{"formula": "the aqueous cleavage of the Y-O bond of Y(OH)2(H2O)-OSi(OH)3 (a cluster model of a silicate of Y) by F⁻", "case": "3 further explicit waters, etchant at 1 mol/L, a path on which the metal first binds the new group", "xc": "ωB97M-V/C-PCM//B3LYP-D4", "remark": "this method missed its lab check; the change with temperature is unreliable; the metal has fewer neighbors than in many solids, so may react far more easily than its film; the metal may hold too few waters; ωB97M-V's barriers on metals are below measured ones; forms with a further bridge, which can be much lower, were left out", "log₁₀(k_TST/s⁻¹) per bond (80 °C, [etchant] = 1 M)": 7.1}
{"formula": "aqueous Al-O scission with HCl as the etching species (Al(OH)F(H2O)-OAl(OH)2(H2O) cluster for Al2O3)", "case": "pathway with the new ligand coordinating to the metal first, 3 additional explicit waters, preformed etchant complex at 1 mol/L", "xc": "r2SCAN-D4/SMD//B3LYP-D4", "remark": "this method missed its lab check; the change with temperature is unreliable; the metal has fewer neighbors than in many solids, so may react far more easily than its film; the metal may hold too few waters; ωB97M-V's barriers on metals are below measured ones; forms with a further bridge, which can be much lower, were left out", "log10 of the pseudo-first-order Eyring rate constant per bond in s⁻¹ at 80 °C and 1 mol/L preassociated etchant": 3.1}
{"formula": "the aqueous cleavage of the Hf-O bond of Hf(OH)3-OHf(OH)3 (a cluster model of HfO2) by H2PO4⁻", "case": "3 further explicit waters, etchant at 1 mol/L, a path on which the metal first binds the new group", "xc": "r2SCAN-D4/SMD//B3LYP-D4", "remark": "this method missed its lab check; the change with temperature is unreliable; the metal has fewer neighbors than in many solids, so may react far more easily than its film; the metal may hold too few waters; ωB97M-V's barriers on metals are below measured ones; forms with a further bridge, which can be much lower, were left out", "log₁₀(k_TST/s⁻¹) per bond (80 °C, [etchant] = 1 M)": 7.2, "log₁₀(k_TST/s⁻¹) per bond (160 °C, [etchant] = 1 M)": 8.4}
{"formula": "Si(OH)2-O Si-O bond of the ring Si(OH)2O(SiH2O)2 (a strained SiO2 cluster model) cleaved by HF with H3PO4 in water", "case": "associative reaction path, 1 M etchant as a preformed complex, 3 added explicit waters", "xc": "r2SCAN-D4/SMD//B3LYP-D4", "remark": "this method missed its lab check; the change with temperature is unreliable", "log10 of the pseudo-first-order Eyring rate constant per bond in s⁻¹ at 80 °C and 1 mol/L preassociated etchant": 4.3, "log10 of the pseudo-first-order Eyring rate constant per bond in s⁻¹ at 160 °C and 1 mol/L preassociated etchant": 3.9}